Calculated properties

With PBEsol, we obtain for a neutral W-on-Si antisite in tetragonal WSi2 (space group I4/mmm) (under -0.5% of biaxial strain in the (001) plane, 27-atom cell) (remark: doubtful) a near-Fermi-level density of states (DOS, window half-width ≈ 0.4 eV) of 0.323 states/eV per atom.
Calculations on Ca3NAs (space group Pnma) with HSE06@PBE yield a computed energy band gap of 1.93 eV.
With PBEsol, we obtain for the (001) surface of HfTa2Si6 (space group C222) (19.9 Å film) a surface formation energy of 2.60 J/m².
With HSEsol, we obtain for the (100) surface of HfO2 (space group P42/nmc) (9.0 Å film) an ionisation energy of 6.15 eV.